First-principles data

Calculations on Zn₂SSe in R3m with PBE+D3(BJ) yield an energy of formation of -0.75 eV per atom.
Calculations on NaAg4Sb2 in R-3m with GGA-PBEsol yield a volume of 21.9 Å³ per atom.
Calculations on Cd₄HgSe₅ in Cm with HSE06@PBE yield a computed smallest direct gap of 1.020 eV.
With GGA-PBEsol, we obtain for SrNb₂O₆ in P4/mmm (+1.5% (001) biaxial strain) a strain normal to the (001) plane of -0.755 %.
Calculations on Fe5Pt2Ni3 in P4/mmm with r²SCAN (remark: doubtful: it includes the strain energy of another functional's geometry) yield an energy of formation of -0.15 eV per atom.
Calculations on LaNdFeO₄ in I4mm with SevenNet-0 (machine-learned potential) yield a bulk modulus of 134 GPa.
Calculations on trigonal GeSb₄Te₇ (+2% biaxial strain parallel to (0001), zero out-of-plane strain) with rev-vdW-DF2 yield a mean distance to the nearest neighbour of 3.062 Å, a shortest distance from Sb to its first shell of neighbours of 3.050 Å and a longest distance from Sb to its first shell of neighbours of 3.227 Å.
Calculations on monoclinic NaOH in P2₁/m (-3% strain along the [100] axis, no transverse cell relaxation) with HSE06@PBE yield a computed smallest direct gap of 4.709 eV.
Calculations on Li₄CuNiO₄ in Aea2 with PBE+U yield an energy of formation of -1.56 eV per atom.
With PBE+D3(BJ), we obtain for Al₂PAs in Pmn2₁ (+0.8% (001) biaxial strain) a computed band gap of 1.62 eV.
Calculations on W4GeSi7 in Amm2 (at 8 GPa) with r²SCAN yield a lattice constant a of 9.020 Å, a lattice constant b of 4.508 Å, a lattice constant c of 7.777 Å, a density of 10.55 g/cm³, a mean distance to the nearest neighbour of 2.574 Å and a shortest distance from Si to its first shell of neighbours of 2.564 Å.
Calculations on MnFe₃ in R-3m (-0.5% (11-20) biaxial strain) with GGA-PBEsol yield a lattice constant c of 2.388 Å, a density of 8.549 g/cm³, a mean distance to the nearest neighbour of 2.388 Å, a shortest distance from Mn to its first shell of neighbours of 2.388 Å, a longest distance from Mn to its first shell of neighbours of 2.425 Å and a strain normal to the (11-20) plane of 0.368 %.
Calculations on KLiTe in P4/nmm (+1.5% (001) biaxial strain) with WC yield a mean electron mass of 0.24 electron masses.
Calculations on K₂Sn₂Se₅ in C2/c (+2% biaxial strain parallel to (010), zero out-of-plane strain) with GGA-PBEsol yield a mean electron mass of 0.21 electron masses.
Calculations on MoSeS in P-3m1 (+0.8% (0001) biaxial strain) with GFN1-xTB (tight binding) (remark: doubtful: it relaxed to a cell whose proportions differ from the given one's by over 8%) yield a mean electron mass of 0.79 electron masses.
With SevenNet-0 (machine-learned potential), we obtain for TaSbS₅ in Amm2 (remark: doubtful: it relaxed to a cell whose proportions differ from the given one's by over 8%; without LO-TO splitting) a top optical phonon of 332 cm⁻¹.